crystal, symmetry, case, theory, result
FeGa2Mn, Fm-3m, -, WC, density of states within about 0.2 eV of the Fermi energy 1.004 states/eV per atom; mean Fermi velocity ⟨vF⟩ 2.173 10⁵ m/s; spin polarisation near the Fermi level -20.77 %; largest local spin magnetic moment μ_spin 2.805 μ_B
AuBaP, P63/mmc, -, r2SCAN, density of states within about 0.2 eV of the Fermi energy 0.077 states/eV per atom
Cu2HgLaSi, I4mm, on the lattice of LaZn2HgSi, optB86b-vdW, density of states within about 0.2 eV of the Fermi energy 0.548 states/eV per atom
ZrIn2Ga, I4/mmm, -, HSE06, density of states within about 0.2 eV of the Fermi energy 0.258 states/eV per atom; mean Fermi velocity ⟨vF⟩ 8.435 10⁵ m/s